DFT results

DD-r2SCAN predicts that Au on the Zn site in cubic zinc sulphide (net spin 1 μB at charge 0 and 0 μB at charge -1) has a mass-weighted displacement ΔQ between the charge states (0/-1) of 5.66 amu^½ Å and a largest displacement of an atom between the charge states (0/-1) of 0.34 Å.
ωB97M-V/SMD//B3LYP-D4 with no outer waters predicts that aqueous [Cu(C5H10NO2S)(H2O)2] (distorted tetrahedral, singlet, ligand bound by 1 amine N and 1 thioether S; ligand, in any protonation state: L-methioninate) has a HOMO energy of -7.956 eV, a LUMO energy (may be a diffuse state) of 0.618 eV, a continuum solvation energy of -170.7 kJ/mol and a dipole moment of 19.48 D.
r2SCAN molecular dynamics gives the recoil ejection of O from the surface of bare anatase TiO2(101) (kick along the outward normal to the O atom, which has 2 O-Ti bonds to the surface and is outermost, 1.16 nm² cell at 0 K, one trajectory after a recoil of 9.947 eV) a kinetic energy of the O along the normal (at 70.17 fs) of 0.61 eV.
rev-vdW-DF2 gives the band of the twist of CH2 bonded to two C (mixed with the bend of CH bonded to two C and Ir; the lower in wavenumber of 2 such; one mode per cell) at the reacting site after the step O-H* + Ir(MeCp)(chd) → O-Ir(chd)* + MeCpH (chd = 1,3-cyclohexadiene) on α-cristobalite SiO2(101) surface with 4.9 single silanol groups per nm² (1.6 nm² cell) (remark: such values missed their lab check in r2SCAN+rVV10; the product may have lower forms) a harmonic wavenumber of 1167 cm-1.
HSE06 on r2SCAN geometries predicts that an O atom (neighbours In at 2.08 Å (which has 4 O), In at 2.22 Å (6 O), In at 2.35 Å (6 O), In at 2.35 Å (6 O); 3.2 Å from the defect) at an O vacancy holding one H (charge 0; as H on metal; the missing O was bonded to 3 In; nearest metals In at 2.1 Å, In at 2.1 Å, In at 2.2 Å, In at 3.1 Å and Zn at 3.5 Å) in amorphous ternary oxide containing indium and zinc in a mole ratio of 5 to 1 (remark: a learned potential made the glass; the structure isn't a minimum in HSE06; it may ionize in a larger cell; this form is never the stable one in HSE06) has a net s spin on the atom (in its PAW sphere) of 0.005 electrons and a net p spin on the atom (in its PAW sphere) of 0.063 electrons.
r2SCAN predicts that Ca-Hf co-doped wurtzite AlN with 16.7% Ca and 16.7% Hf on the cation sites ((0001) film at +2% biaxial strain, one quasi-random Al32Ca8Hf8N48 cell, uniform polarization reversal through the layered hexagonal structure) (remark: not checked against measurements) has a switching barrier of 209.0 meV per formula unit, an energy of the reversed state relative to the start, with the dopants left in place of -15.2 meV per formula unit and a spontaneous polarization (half the charge switched along c) of 101.2 μC/cm².
PBEsol with a finer k-mesh on r2SCAN+rVV10 geometries gives (0001)-oriented wurtzite Al0.67Sc0.33N between short-circuited silicon-terminated CoSi2(111) electrodes (8 cation planes thick, ordered alloy with zigzag chains of the rarer cation, fluorite-type CoSi2 strained to fit the film, abrupt single-domain model, polarized from bottom to top, with one N vacancy in the outermost layer at the top interface, one per 83 Å², neutral cell) (remark: not checked against measurements; an electrode reconstructed) a vacancy formation energy (relative to N2 at 0 K, uncorrected) of 3.33 eV.
rev-vdW-DF2 gives solid In2(tBu)4(C2H6NO)2 (C2H6NO has SMILES CN(C)[O-]) (molecular crystal, space group P-1, 2 formula units per primitive cell, hypothetical packing copied from the Ga analogue) (remark: the real compound may be bridged, and far less volatile) a mean In-O bond length of 2.193 Å, a mean In-C bond length of 2.235 Å, a mean In-N bond length of 2.346 Å, a shortest intermolecular O-H contact of 2.46 Å, a shortest intermolecular H-H contact of 2.23 Å and a shortest intermolecular C-H contact of 2.95 Å.
detailed balance with unit sticking on optB88-vdW//rev-vdW-DF2 predicts that PtI2 on Pt(111) (remark: the same calculation in rev-vdW-DF2 missed its lab check on binding energies) has a log10 of the desorption rate constant in s⁻¹ (200 °C) of -28.0, a log10 of the desorption rate constant in s⁻¹ (300 °C) of -20.1 and a log10 of the desorption rate constant in s⁻¹ (400 °C) of -14.6.
ωB97M-V//ωB97X-D3(BJ) predicts that the product complex of the gas-phase ligand exchange Ir(acac)3 + BH3 → IrH(acac)2 + BH2OC(CH3)(CHC(CH3)(O)) (singlet; acac: acetylacetonate) (remark: not checked against measurements) has an enthalpy at 298 K relative to the separated reactants of -143.3 kJ/mol.
RPBE on r2SCAN geometries predicts that interstitial V in amorphous Ni50Ta50 (relaxed from the largest voids, mean over sites) (remark: not checked against measurements; a learned potential made the glass) has a solution energy (against bulk V) of 0.65 eV and a solution energy at the easiest hop's saddle (against bulk V) of 1.78 eV.
ωB97M-V//ωB97X-D3(BJ) (ωB97X-V for some structures) gives the gas-phase oxidative addition Ru(PhEt) + H2S → RuH(PhEt)(SH) (PhEt: ethylbenzene) a Eckart tunneling factor at the highest transition state (100 °C, triplet path) of 1, a Eckart tunneling factor at the highest transition state (200 °C, triplet path) of 1, a Eckart tunneling factor at the highest transition state (300 °C, triplet path) of 1 and a Eckart tunneling factor at the highest transition state (400 °C, triplet path) of 1.
r2SCAN-D4/SMD//B3LYP-D4 with no outer waters gives the aqueous conversion of [Cd(C2H8N2)(OH)(H2O)2]⁺ (distorted trigonal bipyramidal, singlet, ligand bound by 2 amine N) to [Cd(C2H8N2)(OH)]⁺ (trigonal planar, singlet, ligand bound by 2 amine N) (balanced by liquid water; ligand, in any protonation state: ethylenediamine) (remark: not checked against measurements) a standard Gibbs energy change at 25 °C of 16.6 kJ/mol.
HSE06 predicts that N on the O site paired with Ca on the Hf site in monoclinic hafnia [P2_1/c] (in its lowest form at each charge) (remark: the supercell may bias an open shell's anisotropy; not checked against measurements) has a change in formation energy at a hydrostatic volume change of -1.5% (charge 0) of 131 meV, a change in formation energy at a hydrostatic volume change of +1.5% (charge 0) of -121 meV, a change in formation energy at -2% biaxial strain in the (001) plane (charge 0) of 326 meV, a change in formation energy at +2% biaxial strain in the (001) plane (charge 0) of -354 meV, a change in formation energy at -1% strain under uniaxial stress along [100] (charge 0) of 52 meV and a change in formation energy at +1% strain under uniaxial stress along [100] (charge 0) of -52 meV.
ωB97M-V/SMD//B3LYP-D4 with no outer waters gives aqueous [Mn(C2O4)(H2O)4]⁺ (octahedral, quintet, ligand bound by 2 carboxyl O; ligand, in any protonation state: oxalate) an intrinsic atomic orbital charge on Mn of 1.71 e, an intrinsic atomic orbital charge on the oxalate ligand of -1.27 e, a mean intrinsic atomic orbital charge per water ligand of 0.14 e, an intrinsic atomic orbital charge on the most positive H of 0.457 e and a spin population on Mn of 3.90.
r2SCAN+rVV10 predicts that the reaction Sn* + 4 F* + 2 Zn(C2H5)2(g) → Sn vacancy + SnF2(C2H5)2(g) + 2 ZnF(C2H5)(g) at a top Sn atom (originally bonded to 5 O and 1 F) on SnO2(110) (rutile, fluorinated, F coverage 9.3 nm⁻²) (1.29 nm² cell) (remark: this method missed its lab check on which materials etch; sensitive to the slab's thickness) has an overall reaction energy per atom removed of 4.40 eV.
r2SCAN gives an O atom (bonded to 1 In, 1 Ga and 1 Zn; 2.93 Å from the defect) at an O vacancy with one H 4.4 Å away (charge -1; as H on metal; the missing O was bonded to 3 In; the metals nearest to the vacant site are In at 1.5 Å, In at 2.2 Å, Ga at 2.5 Å, In at 2.7 Å and In at 3.5 Å) in non-crystalline In–Ga–Zn oxide with [In]:[Ga]:[Zn] = 3:1:2 (remark: not checked against measurements; a learned potential made the glass; it may ionize in a larger cell; metals trap two of the electrons, and in HSE06 such forms are almost never as stable as charge +1; includes a lasting rearrangement of the glass; without the cell's charged background, about 0.2 eV higher per unit of positive charge; with the core hole its sign may differ) an initial-state O 1s binding-energy shift (relative to its element's mean in the defect-free film) of -0.14 eV and an initial-state O 1s binding-energy shift (relative to the same atom without the defect) of 0.20 eV.
RPBE//rev-vdW-DF2 predicts that the reaction 3 Zr(CH3)2Cp2(g) + 2 SiCl4(g) → ZrSi2(s) + 2 ZrCl4(g) + 6 C2H4(g) + 12 C2H2(g) (remark: this method missed its lab check, putting depositions too far uphill) has an electronic reaction energy of 23.79 eV, a reaction free energy with each gas at 1 bar (200 °C) of 10.64 eV, a reaction free energy with each gas at 1 bar (300 °C) of 8.15 eV and a reaction free energy with each gas at 1 bar (400 °C) of 5.67 eV.
r2SCAN predicts that copper on the gallium sublattice at the P-core 30° Shockley partial dislocation in gallium phosphide [F-43m] (Burgers vector 1/6⟨112⟩, line along ⟨110⟩, glide plane (111), core structure: glide set, with its core atoms paired along the line, one defect per 15.4 Å of line) (remark: this method missed its lab check in Si; includes the potential of a charged line, which depends on the cell) has a binding energy to the dislocation (positive if they attract, charge -2) of 0.70 eV and a binding energy to the dislocation (positive if they attract, charge -1) of 0.88 eV.
HSE06 on r2SCAN geometries predicts that an O atom (bonded to 2 In and 2 Zn; 3.13 Å from the defect) at an O vacancy holding one H (charge +1; as H on metal; the missing O was bonded to 2 In and 1 Zn; nearest metals Zn at 2.0 Å, In at 2.1 Å, In at 2.5 Å, Zn at 2.8 Å and Zn at 3.2 Å) in amorphous ternary oxide containing indium and zinc in a mole ratio of 1 to 5 (remark: such values missed their lab check; a learned potential made the glass) has a quadrupole coupling C_Q of ¹⁷O of 4.77 MHz.
ωB97M-V//ωB97X-D3(BJ) (ωB97X-V for some structures) gives the reactant complex of the gas-phase ligand exchange NiH(tmeda)Cl + BH3 → NiH2(tmeda) + BH2Cl (triplet; tmeda: tetramethylethylenediamine) (remark: not checked against measurements; a ground state's spin is unsure) an enthalpy at 298 K relative to the separated reactants of -184.7 kJ/mol.
r2SCAN+rVV10 gives the band of the Mo-Cl stretch of Cl bonded to Mo (one mode per cell) at the reacting site after the step MoO2Cl2 → MoO2Cl* + Cl* on bare (110) facet of GaAs (1.4 nm² cell) (remark: the product may have lower forms) a mean length of the stretching bonds of 2.234 Å and a Cartesian force constant between the bond's two atoms (along the bond) of 17.6 eV/Å².
r2SCAN gives interstitial H in amorphous In-W oxide (In:W = 14:1) (charge -1, as a hydroxyl whose O is bonded to In at 2.14 Å, In at 2.18 Å, In at 2.26 Å, with the next O 1.54 Å from H) (remark: a learned potential made the glass; this method's wavenumbers just missed their lab check) a harmonic O-H stretch wavenumber of 3255 cm-1, a O-H bond length of 0.982 Å and a Bader charge of H of 0.63 e.
r2SCAN gives F on O's site next to Y on Ge's site in α-quartz GeO2 [P3121] (charge 0, atom: Y with 3 O at 2.07 to 2.08 Å and 1 F at 2.21 Å, part of the defect) a Bader charge of Y (ground state) of 2.25 e.
HISS predicts that an O vacancy with added S near the interface of amorphous SiO2 on amorphous InGaZnO4 (model 2) (0.4 Å into the amorphous SiO2 from interface 1) (remark: one site in one model; includes a wider rearrangement of the stack; the defect moves or rebonds away from this site; not checked against measurements) has a binding energy (positive if bound) relative to a free S atom (charge +2 before and after) of 3.44 eV and a binding energy (positive if bound) relative to a free S atom (Fermi level at the VBM of amorphous InGaZnO4) of 4.91 eV.
r2SCAN on HSE06 geometries gives C on the N site paired with B on the Al site in wurtzite aluminum nitride [P6_3mc] (charge 0, spin 1/2, about C1 symmetry, nucleus: Al with 3 N at 1.87 to 1.90 Å and 1 C at 2.00 Å, 2.0 Å from the atom with the most spin) a quadrupole coupling eQVzz/h of ²⁷Al of 4.13 MHz and a net spin on the atom (in its Voronoi cell) of 0.008 electrons.
PBEsol on rescaled r2SCAN geometries (VASP) predicts that O_P at the (111) intrinsic stacking fault in aluminum phosphide [F-43m] (charge +1) (remark: not checked against measurements; uncertain by about 0.005 eV from the potential step across the fault) has a segregation energy (on the site nearest the fault plane, negative if bound, from the side of the polar fault on which the guest's energy is lower) of 0.011 eV and a segregation energy (on the lowest site near the fault, negative if bound, from the side of the polar fault on which the guest's energy is lower) of -0.032 eV.
DD-r2SCAN gives Mg on Hf's site next to Ta on Hf's site in HfZrO4 [Pc] (an ordered alloy, in its lowest form at each charge) (remark: the supercell may bias an open shell's anisotropy; not checked against measurements) a lowest principal value of the elastic dipole (positive if it expands the crystal) (charge 0) of -5.8 eV, a middle principal value of the elastic dipole (positive if it expands the crystal) (charge 0) of -3.5 eV and a highest principal value of the elastic dipole (positive if it expands the crystal) (charge 0) of -1.0 eV.
r2SCAN+rVV10//rev-vdW-DF2 predicts that Al(CH3)3 on rhodium(111) with a Me-amd precoverage of 2.5 per nm² (1.57 nm² cell, Me-amd: N,N'-dimethylacetamidinate) (remark: the same calculation in rev-vdW-DF2 missed its lab check on clean surfaces; an adsorbed state may be short-lived; the slab's lower magnetic state isn't used) has an adsorption energy (negative if bound) of -2.04 eV.
HSE06 gives N on O's site near the interface of amorphous Al2O3 on amorphous InGa3Zn2O8 (1.2 Å into the amorphous Al2O3 from interface 1, at a site bonded to 2 Al + 1 Ga) (remark: one site in one model; includes a wider rearrangement of the stack; not converged with the cell's size; an unsure charge correction; this method missed its lab check; includes rebonding) a mass-weighted displacement ΔQ between the charge states (+4/+1) of 21.1 amu^½ Å.
DD-PBE0 on HSE06 geometries predicts that Rh on the Ti site in tetragonal STO (charge +1, spin 1, about C1 symmetry, nucleus: Ti with 6 O at 1.85 to 2.14 Å, 3.99 Å from the atom with the most spin, mean of 2 alike) (remark: some of the distortion may be the host's own) has a net spin on the atom (in its Voronoi cell) of -0.006 electrons.
HSE06 predicts that Si/Sn co-substituted ZrO2 (monoclinic, P21/c) with cation fractions of 3.12% and 3.12%, respectively (stress-free, one quasi-random Zr30SiSnO64 cell) (remark: not checked against measurements) has a shortest edge of the pseudocubic cell of 5.156 Å, a middle edge of the pseudocubic cell of 5.163 Å and a longest edge of the pseudocubic cell of 5.354 Å.